monoclinic SnIn$_{3}$La$_{2}$ (space group Cm) by r²SCAN+SOC → density of states within about 0.2 eV of the Fermi energy 0.606 states/eV per atom